First-principles data

S3Sc6Se2 [#12] was studied in DFT (PBEsol), where its formation energy from the elements equals -1.72 eV/atom.

Within r²SCAN+rVV10, a Ge substitutional on Sb (GeSb) in Sb2Sn2Te5 [#164] (1 of 8 replaced) is found to have a lattice parameter a of 4.330 angstrom, a c lattice constant of 17.66 angstrom, an average nearest-neighbor distance at the 6-coordinate dopant site of 3.042 angstrom and a lattice volume change on a per-atom basis of -1.865 %.

A neutral Hf-on-Cr antisite (HfCr) (site 1 of 3) in CCrHfN [#156] (48-atom supercell, referenced to the pure elements) was studied in DFT (PBEsol), where its formation energy E_f equals -2.35 eV.

A Ga substitutional on In (GaIn) in damiaoite (In2Pt) (3.85% Ga doping) was studied in DFT (PBEsol), where its DOS near EF (about ±0.4 eV) equals 0.378 states/eV per atom.

Within r2SCAN meta-GGA, dilithium peroxide [#187] is found to have a lattice parameter a of 3.096 angstrom and a c lattice constant of 3.940 angstrom.

an AlGaPtSc(110) slab [#36] (11.5 Å thick) was studied in optB88-vdW, where its work function φ equals 3.65 eV.

Within r²SCAN-L, a neutral Hf vacancy defect (VHf) (site 2 of 2) in C5Hf2Nb2Ti [#160] (cell size N_atoms = 40) is found to have a DOS near EF (about ±0.4 eV) of 0.240 states/eV per atom.

Within HSE06 hybrid DFT, a Ga substitutional on Si (GaSi) in KLaSe4Si [#4] (1 of 4 replaced) is found to have an energy of substitution of 1.18 eV.

Fe7Co [I4/mmm] was studied in MACE-MPA-0 (machine-learned potential) (remark: without LO-TO splitting), where its highest-frequency Γ mode without LO–TO splitting equals 264 cm^-1.

An As substitutional on O (AsO) (site 1 of 4) in ordered Cd0.25Zn0.75O [#4] (1 of 16 replaced) was studied in r2SCAN meta-GGA, where its lattice parameter a equals 5.990 angstrom, its b-axis length equals 5.375 angstrom, its c lattice constant equals 6.754 angstrom, its average nearest-neighbor distance at the 4-coordinate dopant site equals 2.430 angstrom and its lattice volume change on a per-atom basis equals 2.238 %.

The (110) surface of TiNb3 [Fm-3m] (4.6 Å film) was studied in HSE06 hybrid DFT, where its work function φ equals 4.48 eV.

lutetium sesquitelluride [#148] was studied in HISS, where its theoretical Eg^dir equals 2.289 eV.

AgAu4Mg2Zn [#123] was studied in r2SCAN meta-GGA (remark: doubtful: the k-mesh, or the interpolation on it, may be too coarse), where its lattice parameter a equals 4.331 angstrom and its c lattice constant equals 7.211 angstrom.

In the lab, bulk V (Im-3m) shows a band gap of 0 eV (a metal, no gap). a vanadium metal(111) slab [#229] (7.7 Å thick) was studied in HSE12, where its theoretical band gap Eg equals 0.00 eV.

Within HLE17, a neutral Cr-on-In antisite (CrIn) (6-fold site) in CrIn2Se4 [#74] (cell size N_atoms = 28) is found to have a DOS near EF (about ±0.4 eV) of 0.274 states/eV per atom, a DOS spin polarization near EF of 85.84 %, a cell spin magnetic moment of 18.88 Bohr magnetons and a maximum local spin moment of 3.888 Bohr magnetons.

Within optB88-vdW, a neutral C vacancy defect (VC) (next to 6 Zr) in CHfTeZr [#164] (cell size N_atoms = 32) is found to have a DOS near EF (about ±0.4 eV) of 0.377 states/eV per atom.